formula	symmetry	system	experimental value	functional	remark	result
α-TeO2	-	tin substitutional on tellurium	-	r2SCAN with HSE06 band edges	further charges may be stable	acceptor ionization energy (0/-1) 2.31 eV; E_CBM - E(0/-1) 1.85 eV; E(-1/-2) - E_VBM 2.37 eV; E_CBM - E(-1/-2) 1.78 eV
Zn3SeS2	Cc, monoclinic	vacant zinc site, 4a (0.02, 0.24, 0.5), allowed μi giving the lowest defect ΔHf	-	r2SCAN with HSE06 band edges	-	ΔHf (EF = E_VBM + Eg/2) 1.22 eV
CaAl2Si2-type BaMg2As2	-	carbon substitutional on arsenic, in the growth regime where the defect forms most readily	-	r2SCAN+rVV10 with HSE06 band edges	-	ΔHf (EF = E_VBM + Eg/2) 2.36 eV
CaNi5Si2	Immm	(100) surface, ending in CaNi5Si2 over CaNi5Si2	-	DFT-r2SCAN	-	E_vac − EF 4.03 eV
MgZnSe2	P-4m2, tetragonal	lithium substitutional on zinc, in the growth regime where the defect forms most readily	-	r2SCAN+rVV10 with HSE06 band edges	further charges may be stable	ΔHf (EF = E_VBM + Eg/2) 0.12 eV
AgCo2S4	Fd-3m, cubic	neutral vacant sulfur site, sulfur chemical potential at its upper limit	-	DFT-r2SCAN	-	formation enthalpy 1.69 eV
WZ InAs	-	-	InAs (F-43m): formation enthalpy -0.304 eV/atom (298 K)	r2SCAN+rVV10	-	E_f -0.35 eV/atom
YInO3	P63cm, hexagonal	holmium substitutional on yttrium, 2a (0, 0, 0), allowed μi giving the lowest defect ΔHf	-	r2SCAN with HSE06 band edges	further charges may be stable	ΔHf (EF = E_VBM + Eg/2) 0.12 eV